When the reaction HfCl4 → HfCl3* + Cl* at a full inhibitor layer of (dimethylamino)dimethyl(octyl)silane (bound by SiMe2(nOct)(NMe2) → SiC11H26N* + CH3*; 1.3 per nm²) on clean W(110) (supercell area 1.48 nm², p_gas = 10 Pa) is calculated with transition-state theory on rev-vdW-DF2//r2SCAN+rVV10 (remark: not checked against measurements; from a constrained structure, not a true saddle; the product can fall back, so it assumes a further step that takes 1 s; the top may be a constrained point on the way into the layer; with estimated vibrations), the log10 of the net rate per site in s⁻¹ at 150 °C, ignoring competing reactions is -3.2, the log10 of the net rate per site in s⁻¹ at 250 °C, ignoring competing reactions is -2.8 and the log10 of the net rate per site in s⁻¹ at 350 °C, ignoring competing reactions is -4.1.
When the reaction O-H* + AlMe2(OiPr) → O-AlMe2* + iPrOH (AlMe2(OiPr) = isopropoxodimethylaluminium) on a-HfO2 (6.7 OH/nm²) (supercell area 1.19 nm², p_gas = 10 Pa) is calculated with transition-state theory on ωB97M-V//r2SCAN+rVV10 (remark: r2SCAN+rVV10 missed its lab check on sticking probabilities; includes a rearrangement of the surface; one patch of a glass that a learned potential made), the log10 of the net rate per site in s⁻¹ at 150 °C, ignoring competing reactions is 4.1, the log10 of the net rate per site in s⁻¹ at 250 °C, ignoring competing reactions is 4.3, the log10 of the net rate per site in s⁻¹ at 350 °C, ignoring competing reactions is 4.3 and the log10 of the net rate per site in s⁻¹ at 450 °C, ignoring competing reactions is 4.3.
We ran transition-state theory on r2SCAN+rVV10 on the reaction O-H* + CoCp(CO)2 → O-Co(CO)2* + CpH (CoCp(CO)2 = dicarbonyl(cyclopentadienyl)cobalt) on a-SiO2 (4.1 OH/nm²) (supercell area 1.45 nm², p_gas = 10 Pa) (remark: this method missed its lab check on sticking probabilities; a lower path may exist; one patch of a glass that a learned potential made; other bonds change too; the slab has a lower form) and found that its log10 of the net rate per site in s⁻¹ at 150 °C, ignoring competing reactions is -13.7, its log10 of the net rate per site in s⁻¹ at 250 °C, ignoring competing reactions is -11.1, its log10 of the net rate per site in s⁻¹ at 350 °C, ignoring competing reactions is -9.4 and its log10 of the net rate per site in s⁻¹ at 450 °C, ignoring competing reactions is -8.1.
We ran transition-state theory on rev-vdW-DF2//r2SCAN+rVV10 on the reaction O-H* + Ru(chd)(CO)3 → O-Ru(CO)3(chd·H)* (Ru(chd)(CO)3 = tricarbonyl(1,3-cyclohexadiene)ruthenium) on β-Si3N4(0001) with 6.0 OH and 6.0 NH per nm² (1.50 nm² cell, gas at 10 Pa) (remark: this method missed its lab check on sticking probabilities; a lower path may exist; the product can fall back, so it assumes a further step that takes 1 s; the slab has a lower form; with estimated vibrations) and found that its log10 of the net rate per site in s⁻¹ at 150 °C, ignoring competing reactions is -15.4, its log10 of the net rate per site in s⁻¹ at 250 °C, ignoring competing reactions is -15.1, its log10 of the net rate per site in s⁻¹ at 350 °C, ignoring competing reactions is -14.9 and its log10 of the net rate per site in s⁻¹ at 450 °C, ignoring competing reactions is -14.8.